Computed values

crystal  space group  system  theory  remark  ΔH_f [eV/atom]
GeSb2Se4  R3m  sheet, 1 layer  LDA  doubtful: it includes the strain energy of another functional's geometry  -0.2
InGaO3  R32  -  PBE+D3  doubtful: it includes the strain energy of another functional's geometry  -1.6
1T-TaSe2  P-3m1  -  rev-vdW-DF2  doubtful: it includes the strain energy of another functional's geometry  -0.8
CoAg3  No. 221  -  PBE  not the ground state  0.4
Ca4Cl5F3  No. 215  -  WC  -  -2.8
berndtite (SnS2)  No. 164  sheet, 1-layer slab  PBE+D3(BJ)  -  -0.5
Hf2Sn2S5Se3  No. 6  -  rev-vdW-DF2  -  -1.0
defect chalcopyrite ZnAl2Se4  -  -  LDA  -  -0.8
Cd4HgTe5  No. 82  -  r²SCAN+D4  doubtful: it includes the strain energy of another functional's geometry  -0.5
KTlTiF6  No. 156  -  PBE  -  -3.0
SnAl2O4  Ama2  -  r2SCAN  -  -2.7
MgCdCl4  No. 12  sheet, 1-layer slab  PET-OMAD-S+D3(BJ) (machine-learned potential)  -  -1.5